Computed values

compound, system, functional, remark, isotropic ¹⁷⁷Hf hyperfine coupling a [MHz], axial ¹⁷⁷Hf hyperfine coupling b (A∥ = a + 2b) [MHz]
monoclinic HfO2, "complex formed by interstitial Li and a N dopant on an O site, charge -1, spin 1/2, on the O site with 4 Hf at a mean 2.20 Å, about C1 symmetry, nucleus: Hf with 7 O at 2.04 to 2.26 Å, 5.76 Å from the atom with the most spin", r²SCAN on HSE06 geometries, "hardly checked against measurements for such a metal; this charge is never the stable one; the orbital term is left out, and may be large; the isotropic part lacks core polarization", 13.7, -0.53